Simulation summary

Task: estimate the r2SCAN result for Mn3InC in Pm-3m, no. 221.
Answer: D_calc 7.10 g cm⁻³, cohesive energy Ec 4.05 eV atom⁻¹ and Fermi-level density of states 0.467 per eV per atom

Task: estimate the r2SCAN result for Ra2HfTiO6 in Fm-3m, no. 225.
Answer: D_calc 9.13 g cm⁻³, decomposition energy (negative if stable) 13 meV per atom and cohesive energy Ec 6.52 eV atom⁻¹

Task: estimate the PBEsol result for MAB phase Mo2AlB2 in Cmmm, no. 65.
Answer: D_calc 7.30 g cm⁻³, decomposition energy (negative if stable) 20 meV per atom and Fermi-level density of states 0.39 per eV per atom

Q: What does r2SCAN give for NbO2 in Pna21, no. 33?
A: The D_calc is 5.89 g cm⁻³, the decomposition energy (negative if stable) is 14 meV per atom and the cohesive energy Ec is 6.82 eV atom⁻¹.
Measurements on NbO2 (I41/a) find a density of 5.9 g/cm³ (single crystal, 293 K). Measurements on NbO2 (tetragonal, I41/a) find a cohesive energy of 6.9272 eV per atom (0 K).

Q: What does r2SCAN give for Ni2Cu3Bi in P4/nmm, no. 129?
A: The D_calc is 9.65 g cm⁻³, the decomposition energy (negative if stable) is 57 meV per atom, the cohesive energy Ec is 3.82 eV atom⁻¹ and the Fermi-level density of states is 0.56 per eV per atom.

Q: What does r2SCAN give for SrAlSi in P-6m2?
A: The D_calc is 3.17 g cm⁻³, the decomposition energy (negative if stable) is -36 meV per atom, the cohesive energy Ec is 3.82 eV atom⁻¹ and the Fermi-level density of states is 0.39 per eV per atom.

Q: What does r2SCAN+U give for La7Cu16AuO32 in P1, no. 1?
A: The D_calc is 6.71 g cm⁻³ and the decomposition energy (negative if stable) is 42 meV per atom.

Task: estimate the r2SCAN result for MgV2Mo6S16 in Pnnm.
Answer: D_calc 4.33 g cm⁻³, decomposition energy (negative if stable) 37 meV per atom and cohesive energy Ec 4.73 eV atom⁻¹

Task: estimate the r2SCAN result for Be2GeSiAs4 in I-4.
Answer: D_calc 4.48 g cm⁻³, decomposition energy (negative if stable) 0 meV per atom and cohesive energy Ec 3.71 eV atom⁻¹

Task: estimate the r2SCAN+rVV10 result for InNbMoO7 in P21/m, no. 11.
Answer: D_calc 5.25 g cm⁻³ and cohesive energy Ec 5.82 eV atom⁻¹

Q: What does r2SCAN give for LiMg2InS4 in P4/mmm, no. 123?
A: The D_calc is 3.44 g cm⁻³, the decomposition energy (negative if stable) is 106 meV per atom, the cohesive energy Ec is 3.70 eV atom⁻¹ and the Fermi-level density of states is 0.13 per eV per atom.

Q: What does r2SCAN+U give for Ni11Mn3O16 in C2/m, no. 12?
A: The D_calc is 6.04 g cm⁻³ and the decomposition energy (negative if stable) is 17 meV per atom.